Compound	Space group	Theory	Calculated min. direct gap [eV]
1T-hafnium disulfide	P-3m1	revTPSS	1.829